DFT results

BaYb6Si7O24 [P21/m]
functional: DFT-r2SCAN
mean Bader basin volume (Ba): 25.1 Å³
mean Bader basin volume (Yb): 12.6 Å³
mean Bader basin volume (Si): 2.8 Å³
mean Bader basin volume (O): 15.5 Å³